{"compound": "NbIr₂Co", "space_group": "#123", "method": "rMS-RPBEl", "remark": "doubtful: it includes the strain energy of another functional's geometry", "ΔH_f [eV/atom]": -0.49}